Calculated properties

silicon, boron–iron complex (B<sub>Si</sub>–Fe<sub>i</sub>), charge state 0, total spin 3/2, approximate point group C3v
functional: DD-PBE0 on HSE06 geometries
summed spin population Σρ(B): 0.04 electrons
summed spin population Σρ(Fe): 2.47 electrons
summed spin population Σρ(Si): 0.49 electrons

3C-SiC (F-43m), B on Si's site, 3C polytype, charge 0, spin 1/2, about C3v symmetry
functional: r²SCAN on HSE06 geometries
summed spin population Σρ(B): 0.02 electrons
summed spin population Σρ(C): 0.93 electrons
summed spin population Σρ(Si): 0.05 electrons

β-silicon nitride, boron-on-silicon substitution, 0 charge state, S = 1/2, symmetry close to Cs
functional: HSE06 hybrid DFT
summed spin population Σρ(B): -0.01 electrons
summed spin population Σρ(N): 1.01 electrons
summed spin population Σρ(Si): 0.00 electrons

zinc blende boron nitride, vacancy–vacancy complex (V<sub>B</sub>–V<sub>N</sub>), -1 charge state, S = 1/2, symmetry close to Cs
functional: PBEsol on HSE06 geometries
summed spin population Σρ(B): 0.03 electrons
summed spin population Σρ(N): 0.97 electrons